Q: What does r²SCAN give for AlFe$_3$Y$_2$ in R-3m, No. 166?
A: The average volume per atom is 17.5 Å³ per atom.

Task: estimate the r²SCAN result for Mo$_3$Ge in P4$_2$/nbc, No. 133.
Answer: average volume per atom 15.4 Å³ per atom